Simulation summary

When zinc on the cobalt site in cubic Co₂FeSi in Fm3̄m, #225 (on 1 of 16 sublattice sites) is calculated with r2SCAN meta-GGA, the DOS within ~0.4 eV of EF is 0.400 states/eV per atom, the spin polarisation of the electronic states near the Fermi level is -31.33 %, the M_tot per cell is 46.74 μ_B and the highest spin moment of any atom is 3.154 μ_B.
We ran r2SCAN meta-GGA on monoclinic InAl₂Sb₃ in Cc, #9 and found that its calculated maximum bandgap in the neighbourhood of the Fermi energy is 1.294 eV and its calculated HOMO-LUMO energy gap ΔEHL is 1.294 eV.
We ran r2SCAN+SOC on germanium on the silicon site (site 1 of 2) in trigonal NbTi₂Si₂C₅ in P3m1, #156 (on 1 of 8 sublattice sites) and found that its substitution energy E_sub is 1.18 eV.
When selenium on the phosphorus site (4-fold site) in tetragonal SrRh₄P₃ in P4/mmm, #123 (on 1 of 12 sublattice sites) is calculated with r2SCAN meta-GGA, the substitution energy E_sub is 0.68 eV.